Simulation summary

HSE06 hybrid DFT predicts that Ba2CaB2Se5S (space group P1) has a mean nearest-neighbour distance of Se of 1.946 Å.
r²SCAN+rVV10 gives FeC2N2Se2 (space group C2/m) (remark: not the ground state) a mean nearest-neighbour distance of Se of 1.795 Å.